Formula	Symmetry	Method	Remark	Pugh's ductility index (B/G)	Longitudinal sound velocity [km s⁻¹]	Transverse speed of sound [km s⁻¹]	Mean acoustic wave velocity [km s⁻¹]	ΘD [K]	Minimum phonon thermal conductivity [W m⁻¹ K⁻¹]
LaY3Te4	Cmmm	r2SCAN+rVV10	metallic, and in good metals electrons carry most of the heat	2.63	3.98	2.00	2.24	215	0.46
W2Cu3Ga8	I-43d	r2SCAN meta-GGA	metallic, and in good metals electrons carry most of the heat	1.95	4.88	2.69	3.00	352	0.89